trigonal TiMo3N4 (P-3m1), -1% biaxial strain in the (0001) plane / LDA / density of states N(E) averaged over approximately EF ± 0.2 eV 0.390 states/eV per atom / strain energy per atom 4.863 meV atom⁻¹ / mean biaxial stress (tension positive) -7.834 GPa
tetragonal CoPtPd2Ni4 (P4mm) / PBEsol / density of states N(E) averaged over approximately EF ± 0.2 eV 1.422 states/eV per atom / spin polarization near the Fermi level -61.65 % / largest atomic spin magnetic moment 1.901 Bohr magnetons
V2MoReS8, isolated sheet, +3% uniaxial strain in its plane, at right angles to a shortest lattice vector / r2SCAN / density of states N(E) averaged over approximately EF ± 0.2 eV 0.326 states/eV per atom
Ta (Im-3m) / PBE / density of states N(E) averaged over approximately EF ± 0.2 eV 1.355 states/eV per atom / ⟨vF⟩ 5.842 10⁵ m/s
B2 LaHg / r2SCAN / density of states N(E) averaged over approximately EF ± 0.2 eV 1.325 states/eV per atom / ⟨vF⟩ 3.224 10⁵ m/s
orthorhombic ordered Ti0.5Zr0.5WSi2 (Pmm2), on the lattice of TiW2TaSi4 / MS2 / density of states N(E) averaged over approximately EF ± 0.2 eV 0.474 states/eV per atom
orthorhombic ordered Hf0.25Zr0.5Ti0.25Si (Pmm2), at 6 GPa / WC / density of states N(E) averaged over approximately EF ± 0.2 eV 0.407 states/eV per atom
LiInOTe (Pmm2), +0.8% biaxial strain in the (001) plane / PBEsol+D3 / density of states N(E) averaged over approximately EF ± 0.2 eV 0.228 states/eV per atom / ⟨vF⟩ 4.476 10⁵ m/s
tetragonal TiYAl2O6 (P4/mmm) / PBEsol / density of states N(E) averaged over approximately EF ± 0.2 eV 0.281 states/eV per atom / spin polarization near the Fermi level 99.78 % / largest atomic spin magnetic moment 0.975 Bohr magnetons
trigonal Ni2Ge3 (P-3m1) / WC (remark: doubtful: it relaxed to a cell whose proportions differ from the given one's by over 8%) / density of states N(E) averaged over approximately EF ± 0.2 eV 0.525 states/eV per atom
rhombohedral TaNbCN (R3m) / PBE / density of states N(E) averaged over approximately EF ± 0.2 eV 0.283 states/eV per atom / ⟨vF⟩ 7.966 10⁵ m/s
monoclinic PtCu3 (C2/m), +4.5% shear strain between [100] and [010] / PBEsol / density of states N(E) averaged over approximately EF ± 0.2 eV 0.361 states/eV per atom / ⟨vF⟩ 6.714 10⁵ m/s / strain energy per atom 4.550 meV atom⁻¹ / shear stress σs 2.665 GPa